Simulation summary

According to DFT (LDA), ordered Mg0.2Zn0.8S0.6Te0.4(11-20) (No. 160) (6.0 Å film) has an E_vac − E_VBM of 5.9 eV. At the mBEEF level, a (010) thin film of ZrCaO3 (about 10 Å thick (on the ordered crystal's own axes), with Mg for the outermost Ca) shows an E_vac − E_VBM of 5.5 eV. According to DFT-r2SCAN, the (100) surface of InGa3N4 (I-42m) (6.9 Å film) has an E_vac − E_VBM of 5.0 eV. At the DFT-HSE06 level, a two-dimensional crystal of ZrS2I2 shows an E_vac − E_VBM of 6.7 eV. According to LDA+U, a two-dimensional crystal of CrGe2F6 (No. 2) (2 layers) has an E_vac − E_VBM of 5.2 eV. According to DFT-r2SCAN, the (101) surface of Rb2TeBr6 (I4/m) (12.4 Å film) has an E_vac − E_VBM of 6.3 eV. According to rSCAN, the (010) surface of MgPb2SSe2 (Imm2) (5.9 Å film) has an E_vac − E_VBM of 4.6 eV. At the DFT-PBEsol level, chalcopyrite Ga0.5Al0.5As(110) (18.0 Å film) shows an E_vac − E_VBM of 5.1 eV. According to HISS, the (010) surface of RbKC2 (Pnma) (8.6 Å film) has an E_vac − E_VBM of 4.8 eV. According to DFT-r2SCAN, TiCs2ClBr5(100) (No. 107) (7.5 Å film) has an E_vac − E_VBM of 6.7 eV. At the DFT-PBEsol level, ordered AlP0.4As0.2Sb0.4(11-20) (No. 160) (4.1 Å film) shows an E_vac − E_VBM of 5.5 eV. At the DFT-PBEsol level, Cd2Rb3Cl7(100) (No. 139) (7.8 Å film) shows an E_vac − E_VBM of 6.0 eV. At the r2SCAN+D3(BJ) level, ordered Cd0.25Zn0.75Se0.5Te0.5(010) (No. 8) (10.5 Å film) shows an E_vac − E_VBM of 5.7 eV. At the rev-vdW-DF2 level, a two-dimensional crystal of GaIn5Se3S3 (No. 8) (1 layer) shows an E_vac − E_VBM of 6.1 eV. According to DFT-r2SCAN, NiNaO2(010) (No. 14) (6.0 Å film) has an E_vac − E_VBM of 4.3 eV. According to DFT-r2SCAN, Pb4Mg3Se7(110) (No. 12) (8.0 Å film) has an E_vac − E_VBM of 5.2 eV.